Computed values

PBE0 predicts that Hg4 O8 Sr3 Zn1 (space group No. 166) (remark: doubtful: it includes the strain energy of another functional's geometry) has a HgZnO2–HgSrO2 mixing energy (R-3m endmembers as reference) of 58.65 meV per atom.